{"compound": "InGaZnO4 in a low-density amorphous state at 4.75 g/cm³", "system": "Zn atom (bonded to 4 O; 2.88 Å from the defect) at an O vacancy (charge +2; the missing O was bonded to 1 In, 1 Ga and 1 Zn; nearest metals In at 2.3 Å, Zn at 2.4 Å, Ga at 2.7 Å, Zn at 2.9 Å and Zn at 3.5 Å)", "method": "HSE06 on r2SCAN geometries", "remark": "such values missed their lab check; a learned potential made the glass; includes a lasting rearrangement of the glass; the sign means little, as η is near 1", "quadrupole coupling C_Q of ⁶⁷Zn [MHz]": -24.1}